Task: estimate the r²SCAN with HSE06 band edges + a polaron self-interaction correction result for Be on Al's site in InAl7N8 in Cm (an ordered alloy, on the 4b site with 4 N neighbours at a mean 1.89 Å) (remark: this method missed its lab check on levels).
Answer: zero phonon line (electron capture at charge 0) 3.26 eV, relaxation energy (electron capture at charge 0) 1.05 eV, mean phonon energy (electron capture at charge 0) 62 meV, lower bound on the Huang Rhys factor (electron capture at charge 0) 16.9, classical barrier to nonradiative capture (electron capture at charge 0) 1.17 eV and emission width at 300 K (electron capture at charge 0) 0.66 eV

Task: estimate the r²SCAN with HSE06 band edges result for a B_{i} center in quartz (SiO2) in P3221, trigonal (remark: a lower state may be missing).
Answer: zero phonon line (hole capture at charge -1) 4.78 eV, relaxation energy (hole capture at charge -1) 1.52 eV and emission width at 300 K (hole capture at charge -1) 0.87 eV

Q: What does DD-RSH-CAM give for Si on Ga's site in zinc-blende GaP in F-43m (remark: not converged with the cell's size; this method missed its lab check on levels)?
A: The zero phonon line (hole capture at charge 0) is 2.10 eV, the relaxation energy (hole capture at charge 0) is 0.16 eV, the mean phonon energy (hole capture at charge 0) is 39 meV, the lower bound on the Huang Rhys factor (hole capture at charge 0) is 4.2, the classical barrier to nonradiative capture (hole capture at charge 0) is 5.72 eV and the emission peak if radiative (hole capture at charge 0) is 1.94 eV.

Task: estimate the HSE result for C on N's site in wurtzite GaN in P63mc (remark: a charge may not be stable; not checked against measurements).
Answer: zero phonon line (electron capture at charge 0) 2.42 eV, relaxation energy (electron capture at charge 0) 0.56 eV, mean phonon energy (electron capture at charge 0) 63 meV, lower bound on the Huang Rhys factor (electron capture at charge 0) 9.0, classical barrier to nonradiative capture (electron capture at charge 0) 1.53 eV and emission peak if radiative (electron capture at charge 0) 1.86 eV